| crystal | symmetry | theory | ρ [g/cm3] | decomposition energy (negative if stable) [meV per atom] |
|---|---|---|---|---|
| Y₁₅Ag₁₆BiSe₃₂ | P1, No. 1 | HSE06 hybrid DFT | 5.98 | 8 |